Simulation summary

crystal	case	theory	remark	log10 of the fractional coverage of physisorbed or chemisorbed intact molecules in equilibrium with the gas at 250 °C, not counting reactions
α-cristobalite SiO2(101) with a surface Si-H density of 4.9 nm⁻²	MoOCl4 adsorbed, surface cell area 1.63 nm², p = 10 Pa	transition-state theory on ωB97M-V//r2SCAN+rVV10	not checked against measurements	-8.4